Within r²SCAN, monoclinic Lu₂MoO₆ (#15) is found to have a density of 8.21 g/cm3, an E_hull (compound itself excluded from the hull) of -31 meV per atom and an atomization energy per atom of 6.65 eV/atom.

ScZr2N3 (Immm) was studied in r²SCAN, where its G equals 173 GPa and its Young's modulus equals 421 GPa.

Within r²SCAN, monoclinic PSb₃Sn₂Zn₂ (#5) is found to have an E_form of -0.13 eV/atom.

Within HSE06, K2Cu2ThS4 (C2/m) is found to have an E_form of -1.40 eV/atom.

Within revTPSS, tau-B₆Co₂₁Nb₂ is found to have an atomic volume of 9.6 Å³/atom.

Within r²SCAN, the (130) surface of Hf3SiN (Cmcm) is found to have an E_surf of 1.78 J/m2.

Within r2SCAN, from the Fermi surface, tetragonal Ir₃NiSi₂ (#115) is found to have a direction-averaged plasma frequency of 6.88 eV.

Within phonons at Γ and the response to a field (r2SCAN), MgMoN2 (P63/mmc) is found to have an ε_static as supplied to AMSET of 15.2 and an effective polar-optical-phonon (POP) energy of 70 meV.

The (101̄2) facet of hexagonal GaPaZn (#194) was studied in r²SCAN, where its E_surf equals 1.38 J/m2.

Within PBEsol, from the optical spectrum, Nb5Rh (Cmmm) (wavelength: 633, thickness: 10) is found to have a plasma frequency of the conduction electrons of 5.81 eV.

Within an optimally tuned hybrid with spin-orbit coupling, layered perovskite LaNb₂O₇Rb (#74) is found to have a computed VBM–CBM gap of 4.04 eV.

Within r²SCAN, orthorhombic ordered Mg₀.₅Cd₀.₅Se (#33) (temperature: 300) is found to have a lattice thermal conductivity along the c axis at 300 K (BTE, r2SCAN) of 5.28 W/m·K.

rhombohedral GeNa₂Pt₃ (#166) was studied in the Boltzmann equation for a metal (r2SCAN, scaled by Ziman's formula, with PBEsol's spin-orbit correction), where its resistivity due to phonon scattering at 77 K, calculated with Ziman's formula equals 5.04 μΩ-cm.

Within HSE06, cubic CaCu₃O₁₂Sn₄ (#204) is found to have an ω_max(Γ) in HSE06 without LO-TO splitting of 707 cm^-1, a HSE06-calculated scattering efficiency S of the strongest Raman band above 50 cm⁻¹ of 24.6 10⁻⁹ per cm and steradian, a total Raman dS/dΩ (HSE06, non-LO modes with ω > 50 cm⁻¹) of 93.5 10⁻⁹ per cm and steradian and a strongest-peak-to-total Raman area ratio A_peak/A_total (HSE06) of 26 %.

trigonal Cr₂O₆U (#162) was studied in r²SCAN, where its computed VBM–CBM gap equals 0.88 eV.

Within isotropic Eliashberg theory in r2SCAN, NbPd5Ag2 (I4/mmm) is found to have an isotropic Eliashberg Tc (r2SCAN) of 0.0 K.